DFT results

| formula | symmetry | system | functional | remark | computed direct band gap [eV] | observed |
|---|---|---|---|---|---|---|
| (010)-oriented R-niobia surface | - | 3.8-Å-thick slab | HSE03 | - | 4.181 | bulk Nb2O5 (orthorhombic, Pbam): band gap 3.5 eV |
| (010)-oriented K2SrCd2O4 surface | C2/m, monoclinic | 7.4-Å-thick slab | r²SCAN | - | 1.948 | - |
| Ta2Co2AlSb | I-42d, tetragonal | - | HSEsol+SOC | - | 1.298 | - |
| (100)-oriented ordered In0.2Ga0.8As surface | I-4m2, tetragonal | 8.1-Å-thick slab | HISS+SOC | - | 2.019 | In0.2Ga0.8As (alloy, F-43m): band gap 1.13 eV (film, 300 K, direct, epitaxial single crystal on (100) GaAs, n = 1e17 to 1e18 cm-3, electroreflectance) |
| Na4InBr5 | I4/m | (100) surface, 14.4 Å film | HSE06 | - | 3.094 | - |
| FrLuSe2 | R-3m | (11-20) surface, 8.2 Å film | r²SCAN | - | 2.436 | - |
| (010)-oriented MgCdHg3Te5 surface | Imm2, orthorhombic | 6.9-Å-thick slab | HSE06 | - | 1.554 | - |
| ordered Cd0.4Zn0.6Se | R3m, rhombohedral | - | WC | - | 0.745 | - |
| sodium nickel dioxide (NaNiO2) | Pmmn, orthorhombic | (010) slab, 9.0-Å-thick slab | PBEsol | doubtful: the gap is so narrow that the bands may be crossed or inverted | 0.251 | - |
| KScSe2 | R-3m, rhombohedral | - | HSE06 | - | 3.106 | - |
| RbAgF2 | R-3m | - | HSE06 | - | 5.354 | - |
| dicesium cerium hexachloride (Cs2CeCl6) | Fm-3m, cubic | (111) slab, 12.2-Å-thick slab | HSE06 | - | 3.517 | - |
| Ba4CaTe5 | - | (11-20) film, about 10 Å thick ({110} on the underlying cubic axes), with Sr for the outermost Ba | r²SCAN | - | 2.069 | - |
| Rb2AgNbS4 | Fddd, orthorhombic | - | HSE06 | - | 3.218 | - |
| CuSnBiSe3 | P21/m | (001) surface, 8.8 Å film | HSE06 | - | 1.538 | - |
| CaBiO2I | I4mm, tetragonal | - | r2SCAN+D3(BJ) | - | 2.869 | - |